First-principles data

formula & symmetry & case & functional & remark & result \\
\hline
cubic BaSb & Fm$\bar{3}$m & - & HSE06 & - & calculated bandgap energy 0.00 eV \\
Mo2IrCo5 & Amm2 & +2.25% shear strain between [010] and [100] & r²SCAN & - & electronic density of states near the Fermi level (within about 0.2 eV) 0.577 states/eV per atom; spin polarisation near the Fermi level 16.96 %; largest atomic spin magnetic moment 1.144 Bohr magnetons; total energy per atom referenced to zero strain 2.091 meV atom⁻¹; stress in shear 2.459 GPa \\
NiAs-type beryllium telluride & P6$_3$/mmc & under 10 GPa pressure & PBEsol & - & volume 16.8 Å³ per atom \\
Mo$_2$GaC MAX phase & P6$_3$/mmc & uniaxial strain ε = -2.4% along [0001] & LDA+SOC & - & electronic density of states near the Fermi level (within about 0.2 eV) 0.581 states/eV per atom \\
Li4NpO5 & I4/m & - & SevenNet-0 (machine-learned potential) & - & C44 48.69 GPa; polycrystalline Poisson's ratio ν (Hill average) 0.264; longitudinal wave velocity of the polycrystalline aggregate 5.044 km/s; polycrystalline transverse sound velocity 2.857 km/s; Debye characteristic temperature from elastic data 437.0 K \\
trigonal Ba$_3$Mg$_2$Cu$_2$As$_4$ & P$\bar{3}$m1 & - & SevenNet-l3i5+D3(BJ) (machine-learned potential) & - & modulus of rigidity (Hill average) 28.78 GPa; Young's modulus (Voigt–Reuss–Hill average) 73.10 GPa; C11 93.85 GPa; C12 36.66 GPa; C13 34.07 GPa; C33 80.89 GPa \\
Cu5SnPb & P4/mmm & - & r²SCAN & - & electronic density of states near the Fermi level (within about 0.2 eV) 0.298 states/eV per atom \\
tetragonal Sr$_2$FeIr$_4$Ge$_3$ & P$\bar{4}$m2 & uniaxial strain ε = -1.5% along [110] & MGGAC & - & net spin moment 0.37 μB/atom \\
hexagonal ordered Hg$_{0.5}$Zn$_{0.5}$S$_{0.5}$Se$_{0.5}$ & P6$_3$mc & - & r²SCAN & - & volume 24.4 Å³ per atom \\
trigonal SrIrAlO$_6$ & P$\bar{3}$1c & - & GAM & - & volume 13.6 Å³ per atom \\
orthorhombic cadmium iron oxide & Imma & - & HSE06 & - & volume 11.6 Å³ per atom \\
rhombohedral SrLa$_2$SnO$_6$ & R3 & R3 ordered phase, 67% dissimilar pairs & HSE06 & doubtful: a label or description may not fit the structure that was computed & volume 15.5 Å³ per atom \\
Pb5Hf3Ti2O15 & R3m & at 5 GPa & SevenNet-0+D3(BJ) (machine-learned potential) & - & volume 13.1 Å³ per atom \\
triclinic ZnGa$_3$AsTe$_4$ & P1 & keeping the ZnIn$_3$AsTe$_4$ lattice & HSE06 & - & calculated bandgap energy 1.20 eV \\
LiBa2AgP2 & P-6m2 & - & SOGGA11 & - & lowest zone-center optical phonon frequency (negative if imaginary) -370.1 1/cm \\
tetragonal HfSn$_3$O$_8$ & P422 & - & HSE06 & - & calculated lowest direct bandgap 3.252 eV; median photon energy of the optical transitions 10.65 eV \\
L12 Ni$_3$Ge & - & - & SevenNet-l3i5 (machine-learned potential) & - & volume 11.3 Å³ per atom \\
tetragonal Nb$_2$MoRu$_4$Ag & P4/mmm & -1% (001) biaxial strain & r²SCAN & - & calculated bandgap energy 0.00 eV \\
trigonal Ba$_3$As$_2$S$_8$ & P$\bar{3}$m1 & +0.75% (0001) biaxial strain & LDA & - & m$_e$* 0.40 m0 \\
tetragonal LiHg$_2$AlSe$_4$ & I$\bar{4}$ & - & HSE12+SOC & - & C13 37.59 GPa; C33 62.08 GPa; C44 24.59 GPa; polycrystalline Poisson's ratio ν (Hill average) 0.320; longitudinal wave velocity of the polycrystalline aggregate 3.434 km/s; polycrystalline transverse sound velocity 1.768 km/s \\
monoclinic C$_4$H$_9$N & P2$_1$/c & - & CAM-B3LYP & - & calculated lowest direct bandgap 8.651 eV \\
monoclinic C$_8$H$_8$N$_2$O$_2$ & C2/c & under 3 GPa pressure & r²SCAN+D3(BJ) & doubtful & hole effective mass m$_h$* harmonically averaged over directions 2.519 m0 \\
CaHg3STe3 & Amm2 & - & HSE06 & - & E$_f$ -0.48 eV/atom \\
Rh4Cu2In2BC & I4/mmm & +4.5% shear strain between [110] and [001] & PBEsol & - & calculated bandgap energy 0.00 eV \\